First-principles data

When PbGa2MgN4 in #121 is calculated with HSE, the calculated smallest direct gap is 1.591 eV.